Calculated properties

FeAsS (space group Fdd2, no. 43); DFT-r2SCAN; ΔEf -0.35 eV atom⁻¹
RhCr3S6 (space group P-1, no. 2); DFT-PBE; ΔEf -0.62 eV atom⁻¹
NiNaF4 (space group I4/mcm, no. 140); r2SCAN+U; ΔEf -2.23 eV atom⁻¹
Sc2PbRb3O4 (space group P1, no. 1); r2SCAN+rVV10; ΔEf -2.38 eV atom⁻¹
Pt2HoSi2 (space group I4/mmm, no. 139); DFT-r2SCAN; ΔEf -1.09 eV atom⁻¹
Sr18Dy7Ga5O36 (space group P-3); DFT-HSE06; ΔEf -2.86 eV atom⁻¹
TaO2Cl2 (space group Cccm, no. 66); r2SCAN+rVV10; ΔEf -2.17 eV atom⁻¹
MnLiRbO3 (space group P-1, no. 2); r2SCAN+U; ΔEf -1.93 eV atom⁻¹
OsFeMnMgO6 (space group R3, no. 146); DFT-r2SCAN; ΔEf -1.83 eV atom⁻¹
Os3Te8 (space group R-3, no. 148); DFT-r2SCAN; ΔEf -0.03 eV atom⁻¹
CrMn2NaO6 (space group C2/c, no. 15); DFT-PBEsol; ΔEf -1.88 eV atom⁻¹
Mn2Ca2AsF5 (space group I4mm, no. 107); r2SCAN+U; ΔEf -2.90 eV atom⁻¹
Ca2TeCl2 (space group R-3m, no. 166); r2SCAN+rVV10; ΔEf -2.40 eV atom⁻¹
Lu4La2Sr2O11 (space group P1, no. 1); r2SCAN+rVV10; ΔEf -3.60 eV atom⁻¹
barium monoferrite (Fe2BaS4); DFT-r2SCAN; ΔEf -1.16 eV atom⁻¹
AlNiTa (space group F-43m, no. 216); DFT-PBE; ΔEf -0.34 eV atom⁻¹